Calculated properties

* sulvanite copper niobium sulfide: PBEsol E_form -0.6 eV/atom
* CoPdGe (space group P-62m): PBE E_form -0.3 eV/atom
* EuRhGaAl3 (space group Pmma): PBE+U E_form -0.6 eV/atom
* TaNb2Ru9 (space group Cmmm): PET-OMat-S (machine-learned potential) E_form -0.1 eV/atom
* scandium oxysulfide (space group I4/mmm): PBEsol E_form -3.0 eV/atom; vs experiment: Sc2O2S (hexagonal, P63/mmc): formation enthalpy = -1828 kJ/mol (298 K)
* strontium titanate (space group P4mm): PBE (remark: doubtful: it includes the strain energy of another functional's geometry) E_form -3.1 eV/atom; vs experiment: SrTiO3 (cubic, Pm-3m): formation enthalpy = -1670.7 kJ/mol (298 K)
* BaGeF2I2 (space group R-3m): rev-vdW-DF2 E_form -1.7 eV/atom
* Ti3Mo3Al2C4 (space group P3m1): r2SCAN E_form -0.5 eV/atom
* Cd6S5Te (space group P3m1): MACE-MPA-0 (machine-learned potential) E_form -0.6 eV/atom
* InAg3O2 (space group Cmme): r2SCAN E_form -0.2 eV/atom
* BAlAsSb (space group P3m1): PBE+D4 E_form 0.1 eV/atom
* Li7Cr5O12 (space group C2/m): PBE+U E_form -2.3 eV/atom
* In2B2P3As (space group R3m): r2SCAN E_form 0.1 eV/atom
* PdNi3Si8 (space group P4/mmm): WC (remark: doubtful: it includes the strain energy of another functional's geometry) E_form -0.4 eV/atom
* Ge3SnI8 (space group P3m1): r2SCAN (remark: doubtful: it includes the strain energy of another functional's geometry) E_form -0.5 eV/atom
* GeSc2SeTe3, 2D slab: PBE E_form -1.0 eV/atom